ZnCuAgGeTe4 [I-4], (112) facet
functional: r2SCAN+rVV10
surface energy γ: 0.48 J/m2

MgCu2-type Fe2Y, (331) facet
functional: r2SCAN+rVV10
surface energy γ: 1.75 J/m2